Calculated properties

Cs2NiH4 [I4/mmm]; HSEsol; calculated VBM–CBM gap: 2.71 eV
Y3RhSi3 [P-1], Pt atom occupying a Rh lattice site (Pt(Rh)), site fraction 1/4; optB88-vdW (remark: doubtful: it includes the strain energy of another functional's geometry); energy of substitution: -0.33 eV
AlNbCN [P3m1], B atom occupying a C lattice site (B(C)), site fraction 1/9; DFT (r2SCAN); unit-cell parameter a: 3.258 Å; length of lattice vector c: 5.483 Å; mean dopant–neighbour distance over the 4 closest atoms: 2.118 Å; relative change in volume per atom: 0.396 %
Rh3NiGa2 [P4/mmm], Sn atom occupying a Ga lattice site (Sn(Ga)), site fraction 1/8; DFT-LDA; density of states within about 0.4 eV of the Fermi energy: 0.959 states/eV per atom; spin polarization near E_F: -26.36 %; total spin moment m_s of the cell: 3.706 Bohr magnetons; largest local magnetic moment (spin contribution): 0.576 Bohr magnetons
Ba4Mg4As3PO2 [Amm2]; hybrid DFT (HSE06); ΔE_mix vs. I4/mmm Ba2Mg2As2O and I4/mmm Ba2Mg2P2O: 1.563 meV per atom
GeTiTe3, neutral Ti vacancy (V(Ti)) in a sheet, 30 atoms per supercell; DFT (PBEsol); E_vac − E_F: 4.91 eV
HfZrS2Se2 [P3m1]; DFT-LDA; calculated maximum gap around the Fermi energy: 0.494 eV; calculated HOMO-LUMO gap: 0.494 eV
Pt7Cu [Fm-3m], Mg atom occupying a Pt lattice site (Mg(Pt)) (next to 2 Cu and 10 Pt), site fraction 1/28; DFT (r2SCAN); unit-cell parameter a: 7.806 Å; mean dopant–neighbour distance over the 12 closest atoms: 2.742 Å; relative change in volume per atom: 0.001 %